Calculations on one HF molecule on free-standing monolayer h-BN with a triangular nine-atom hole (six B and three N) whose 9 rim atoms each carry one H (in its physisorption well on the way out) with r²SCAN+rVV10 yield a calculated gap between the filled and empty levels at Γ (in a periodic sheet of 96 atoms) of 4.84 eV.
With r²SCAN+rVV10, we obtain for one He atom on free-standing monolayer 1H-MoS2 with two S vacancies, one in each face and as close as they can be (in its physisorption well) a calculated gap between the filled and empty levels at Γ (in a periodic sheet of 79 atoms) of 1.19 eV.
Calculations on free-standing monolayer 1H-MoS2 with one S vacancy in the upper face (in a periodic sheet of 80 atoms) with HSE06-D3(BJ) on r²SCAN+rVV10 geometries yield a calculated gap between the filled and empty levels at Γ of 1.72 eV.
Calculations on atomic bromine (one atom) on a freestanding monolayer h-BN nanosheet with a single N-site vacancy (the relaxed defect's two sides differ, and one is called the upper, where it lands from below) with HSE06-D3(BJ) on r²SCAN+rVV10 geometries yield a calculated gap between the filled and empty levels at Γ (in a periodic sheet of 71 atoms) of 5.04 eV.